Formula  Space group  Functional  Density of states within about 0.4 eV of the Fermi level [states/eV per atom]
Mg3Ir2ZnSi2  Cm  vdW-DF2  0.235